Ag₂MgSnS₄ [P4̄2m, No. 111], Sr_Ag, in the growth that favours it most; r²SCAN with HSE06 band edges (remark: further charges may be stable); charge-state +1 formation energy (EF at the VB maximum) 0.25 eV
ZnV₁.₅Rh₀.₅O₄ [I4₁/a, No. 88], random alloy; r²SCAN+U; V/N 10.7 Å³/atom
Pr2MoB2O9 [P-1], Zr on Pr's site, site 2i at 0.34 0.29 0.95; r²SCAN with HSE06 band edges (remark: further charges may be stable); number of unpaired electrons outside 4f shells in charge state +1 0.00; number of unpaired electrons outside 4f shells in charge state 0 1
ordered Cd₀.₅Zn₀.₅Te [Cm, No. 8], (0 1 0) face, CdZnTe₂ termination above CdZnTe₂, from the bulk band edges; r²SCAN+rVV10; conduction band minimum below the vacuum level 4.01 eV
Ca₄SiN₄ [P2₁/c, No. 14], Sm_Ca, site 4e at 0.05 0.08 0.38, in the growth that favours it most; r²SCAN with HSE06 band edges; charge-state +1 formation energy (EF at the VB maximum) -1.54 eV; charge-state 0 formation energy (EF at the VB maximum) 0.89 eV
ordered BeGeAs₀.₅P₁.₅ [C2, No. 5], Be_Ge, in the growth that favours it most; r²SCAN with HSE06 band edges (remark: further charges may be stable); charge-state 0 formation energy (EF at the VB maximum) 1.98 eV; charge-state -1 formation energy (EF at the VB maximum) 2.02 eV; charge-state -2 formation energy (EF at the VB maximum) 2.16 eV
LaRhSn₂ [Cmcm, No. 63], (0 0 1) face, a half-occupied layer of LaSn₂ termination above Sn; DFT-r2SCAN; workfunction 3.75 eV
CaPtAs [I4₁md, No. 109], neutral V_Pt, site 4a at 0 0 0.53, Pt-rich; DFT-r2SCAN; E_f 1.22 eV